Calculated properties

Ca₈PdAu₅ (I4̄, #82), neutral calcium self-interstitial (Caᵢ), relative to the pure elements, supercell of 28 atoms; vdW-DF-C09; defect formation enthalpy ΔH_f: 0.88 eV